Calculated properties

At the r2SCANh level, ordered ZnIn0.125Ga1.875O4 (R-3m) shows a formation energy of -2.02 eV/atom.
According to PBEsol, the (10-10) face of hexagonal Pd2Si has a surface energy of 1.73 J/m2.
According to BEEF-vdW, on RPBE's structures, the (2 0 1) face of Ga2Pd5Si (Pbam) (slab: large) has an adsorption energy of H by BEEF-vdW of -0.07 eV, an adsorption energy of S by BEEF-vdW of -1.15 eV and an adsorption energy of H less that of S by BEEF-vdW of 1.09 eV.
According to r2SCAN, N4ScZr5 (C2/m) has a bulk modulus of 179 GPa.
According to r2SCAN+rVV10, S3SiTl2 (P-1) has a depth of the self-trapped hole's level of 0.73 eV and a hole self-trapping energy of 0.056 eV.
At the HSE06 level, CaGe2O5 (P-1) shows a theoretical least direct gap of 4.65 eV and a theoretical band gap with spin-orbit coupling of 4.62 eV.
According to r2SCAN+rVV10, OScZr3 (Pm-3m) has a bulk modulus of 122 GPa.
At the r2SCAN level, Mn2O6Sc (P-31m) shows a magnetic moment of 0.56 μB/atom.